DFT results

At the RPBE level, the (001) surface of AgIn [Pnma] shows a work function of 3.78 eV. According to r2SCAN+rVV10, the (10-14) face of SnInTe2 [R-3m] has a work function of 4.45 eV. At the PBEsol level, the (31-3) face of Ti8Si [C2/m] shows a work function of 3.92 eV. At the r2SCAN+rVV10 level, the (010) face of Bi5GaZn2 [Cm] shows a work function of 4.23 eV. According to r²SCAN, the (110) face of CsCl-type CdSr has a work function of 2.85 eV. At the r²SCAN level, the (10-14) face of NbCaN2 [R-3m] shows a work function of 2.13 eV. Measurements on La (A3 (hexagonal), P63/mmc) find a work function of 3.3 eV (thermionic emission). At the r²SCAN level, the (10-11) face of dhcp La shows a work function of 3.01 eV. According to r²SCAN, the (100) face of AlMn5 [Cmmm] has a work function of 4.34 eV. At the r²SCAN level, the (20-21) face of ReTiB [P-62m] shows a work function of 4.40 eV. According to PBEsol, the (10-10) surface of Nb2AlC MAX phase [P63/mmc] has a work function of 4.16 eV. At the r²SCAN level, the (001) face of Ti4YN5 [Immm] shows a work function of 1.95 eV. At the PBEsol level, the (112) face of D8m Mo5Si3 shows a work function of 4.28 eV.